First-principles data

Task: estimate the r²SCAN+rVV10//rev-vdW-DF2 result for CF on the (211) surface of iridium (remark: the same calculation in rev-vdW-DF2 missed its lab check).
Answer: formation energy relative to CH4(g), HF(g) and H2(g) 1.11 eV

Q: What does DFT-HSE06 give for F interstitial in amorphous In-Ga-Zn-O (In:Ga:Zn = 4:1:1) (fluoride site in the -1 state, F bound to 2 In (2.11, 2.18 Å), E_F at the CB edge, ref. ½F2) (remark: a learned potential made the glass; not checked against measurements; one site in one model)?
A: The formation energy in charge state -1 is -3.20 eV.

Task: estimate the HISS result for an O vacancy near the interface of SiO2 on 4H-SiC(11-20) (4.7 Å into the amorphous SiO2 from interface 2, at a site bonded to 2 Si, Fermi level at the VBM of 4H-SiC, against O2 molecules) (remark: one site in one model; not converged with the cell's size; not checked against measurements).
Answer: defect formation energy in charge state +2 3.19 eV

Task: estimate the r²SCAN+rVV10//rev-vdW-DF2 result for atomic Si adsorbed on Ru(10-15) (remark: the same calculation in rev-vdW-DF2 missed its lab check).
Answer: formation energy relative to SiH4(g) and H2(g) -2.45 eV